Computed values

## BiNbO4 [Pnna]
DFT (LDA) results
remark: of the electrons alone, at long wavelengths
refractive index: 2.52
optical birefringence: 0.121

## cubic SiP2O7 [Pa-3]
r2SCAN+D4 results
computed E_g: 6.73 eV